Calculated properties

| compound | space group | theory | electronic density of states near the Fermi level (within about 0.2 eV) [states/eV per atom] |
|---|---|---|---|
| Al3 Cu5 | P-6m2, #187 | DFT-r2SCAN | 0.239 |
| Ni3Cu3Sn2 | Pm | WC | 0.487 |